r²SCAN+rVV10 gives an O atom (bonded to S; accepting an H bond from O) of intact adsorbed SOCl2 on hydroxylated monoclinic HfO2(-111), with 2.3 terminal OH and 2.3 bridging OH per nm² (coverage 0.76 per nm²) (remark: partly dissociated, with a bond stretched by over 18%; at best metastable, as a reacted form is lower) a bond length d(O-S) of 1.45 Å, a H-bond distance as acceptor, measured to the H on the donor O of 1.72 Å and a z coordinate relative to the highest non-hydrogen atom of the slab without adsorbate of 1.7 Å.